When tetrakis(ethylmethylamido)hafnium adsorbed on a full inhibitor layer of acetic acid (bound by AcOH → C2H3O2* + ½ H2; 7.4 per nm²) on bare W(110) (1.48 nm² cell, gas at 10 Pa) is calculated with transition-state theory on rev-vdW-DF2//r2SCAN+rVV10 (remark: not checked against measurements; with estimated vibrations), the log10(equilibrium coverage) of the molecularly adsorbed species at 250 °C, as a fraction of sites and with reactions neglected is -12.0.
When amorphous Ta₃₀Ti₄₅N₂₅ (a-Ta₃₀Ti₄₅N₂₅) (melt-quench model) is calculated with LDA on PBEsol geometries (remark: one sample is partly crystalline; a learned potential made the glass), the Fermi-level density of states is 0.74 states/(eV atom).
When a C atom (in C7H11Ru; bonded to 3 C and Ru; one of 2 alike) of the adsorbed product of the step O-H* + Ru(EtCp)(dmpd) → O-Ru(dmpd)* + EtCpH (dmpd = 2,4-dimethylpentadienyl) on α-cristobalite SiO₂(101) surface with 4.9 single silanol groups per nm² (surface concentration Γ = 0.61 nm⁻²) is calculated with r2SCAN ΔSCF on r2SCAN+rVV10 geometries (remark: not checked against measurements; the product may have lower forms), the core-level C 1s binding-energy shift (relative to C bonded to 3 C and Ru in gaseous Ru(EtCp)(dmpd), 1.42, 1.43, 1.50 and 2.23 Å from its heavy neighbours) is 0.54 eV, the initial-state part of the C 1s shift (relative to C bonded to 3 C and Ru in gaseous Ru(EtCp)(dmpd), 1.42, 1.43, 1.50 and 2.23 Å from its heavy neighbours) is 0.92 eV and the final-state (screening) part of the C 1s shift (relative to C bonded to 3 C and Ru in gaseous Ru(EtCp)(dmpd), 1.42, 1.43, 1.50 and 2.23 Å from its heavy neighbours) is -0.38 eV.
When Sn adatom on free-standing monolayer 2H-WSe₂ is calculated with r2SCAN+rVV10 (remark: not checked against measurements), the formation enthalpy of the neutral defect relative to α-Sn is 2.48 eV.
We ran transition-state theory on optB88-vdW//r2SCAN+rVV10 on the reaction [C4H9O3P]H* + MoCl5 → [C4H9O3P]MoCl4* + HCl at a full inhibitor layer of butylphosphonic acid (bound by BuPO3H2 → PC4H10O3* + ½ H2; 5.4 per nm²) on bare Cu(111) (1.48 nm² cell, gas at 10 Pa) (remark: not checked against measurements; from a constrained structure, not a true saddle; the adsorbed precursor is ionized, so this holds only at about one per cell; with estimated vibrations) and found that its Arrhenius activation energy of the surface reaction starting from the adsorbed state at 400 °C is 3.74 eV and its log k (base 10, k in s⁻¹) for the surface reaction from the adsorbed state at 400 °C is -15.2.
When one Al atom on free-standing graphene with a six-atom hole (one ring) (where it lands) is calculated with r2SCAN+rVV10, the atoms-in-molecules (AIM) charge on Al is 1.97 e, the Hirshfeld moment on Al is 0.05 μ_B, the M_tot is 1 μ_B and the shortest Al–C interatomic distance is 1.87 angstrom.
When an O atom (bonded to 3 In and 1 Zn; 3.27 Å from the defect) at an O vacancy holding two H (charge 0; as two H on metals; the missing O was bonded to 2 In and 1 Ga; nearest metals Ga at 1.8 Å, In at 2.3 Å, In at 2.4 Å, Ga at 3.2 Å and Ga at 3.4 Å) in amorphous InGaZnO₄ with a low mass density of 5.24 g cm⁻³ is calculated with LAK on r2SCAN geometries (remark: such values missed their lab check; a learned potential made the glass; the sign means little, as η is near 1), the C_Q (e²qQ/h) of ¹⁷O is -2.12 MHz.
When the Au adatom adsorbed above the outer S atomic plane of free-standing monolayer Janus 2H-MoSSe is calculated with rev-vdW-DF2 (remark: such values missed their lab check), the donor level (+/0) above E_v is 0.46 eV, the donor level (+/0) below E_c is 1.16 eV, the vacuum-aligned ε(+1/0) is -5.40 eV, the acceptor level (0/-) above E_v is 1.60 eV, the acceptor level (0/-) below E_c is 0.01 eV and the vacuum-aligned ε(0/-1) is -4.26 eV.
We ran r²SCAN on the point defect Mg_{Ni} in orthorhombic nickel monosilicide (NiSi) (space group Pnma, no. 62) (remark: not checked against measurements) and found that its E_sol(Mg), μ_Mg = E_bulk(Mg), μ_Ni = E_bulk(Ni) is 2.84 eV.
We ran HSE on orthorhombic Ca₂LiSi₃ (space group Pnnm, no. 58) (r2SCAN-optimized geometry with lattice parameters c < a < b) and found that its average Fermi velocity is 6.61 ×10⁵ m/s.
We ran HSE on the point defect Sb_{Zn} in zinc-blende ZnSe (space group F-43m, no. 216) and found that its full width at half maximum of the emission band at 300 K for hole capture at charge 0 is 0.39 eV.
When the surface reaction AlH₂(CH₃)_ads → AlH₂_ads + CH₃_ads at the Al/Ni-terminated (110) surface of NiAl is calculated with RPBE//rev-vdW-DF2 (remark: this method puts whole depositions too far uphill), the energy of reaction with all species adsorbed separately is 0.93 eV.
We ran LDA on RP-structured Ba₃Zr₂O₇ (stress-free, space group Cmcm, the ideal Ruddlesden-Popper cell's axes a ≤ b) (remark: the same calculation in PBEsol on the r2SCAN+rVV10 structure missed its lab check; functionals give different space groups) and found that its clamped-ion permittivity ε_∞,a is 4.67, its b-axis optical permittivity is 4.67 and its clamped-ion dielectric constant in the c direction is 4.73.
When gaseous PtCl2 (name: platinum dichloride) is calculated with ωB97M-V//ωB97X-D3(BJ), the Pt 5d contribution to the orbital from which the electron is removed in vertical ionisation is 52 %, the Pt 6s contribution to the orbital from which the electron is removed in vertical ionisation is 34 %, the Cl 3p contribution to the orbital from which the electron is removed in vertical ionisation is 13 % and the rms radius of the orbital vacated by ionization without geometry relaxation is 1.4 angstrom.
When randomly placed Si atoms on Ni sites in cubic nickel disilicide (NiSi₂) (space group Fm-3m, no. 225) (2.9 defects per 100 lattice sites, i.e. 9% of the Ni sublattice) is calculated with GGA-PBEsol, the mass density is 4.66 g cm⁻³ and the volume change relative to the perfect crystal with the same number of lattice sites (uncertainty at least 0.5 percentage points) is 2.2 %.
When one Pd atom on free-standing monolayer InSe with one Se vacancy in the upper face is calculated with HSE06+rVV10 on r2SCAN+rVV10 geometries (remark: not checked against measurements), the through-plane migration barrier across the sheet from the deepest site is 2.25 eV.